Simulation summary

formula  symmetry  method  remark  ω_max(Γ) [cm⁻¹]
PdNi4  R-3m, no. 166  MACE-MPA-0 (machine-learned potential)  without LO-TO splitting  268
GeBiTe2  P2/m, no. 10  DFT (PBEsol)  without LO-TO splitting  121